Task: estimate the HISS result for Na incorporated on the Hf sublattice (Na_Hf) in monoclinic HfO2 (space group #14) (spin magnetic moments of 2 and 1 μB in charge states +1 and 0, respectively) (remark: the same atoms are lower as another defect; the host also self-traps holes; such values missed their lab check).
Answer: vertical hole photoionization energy of the defect in charge state +1 2.81 eV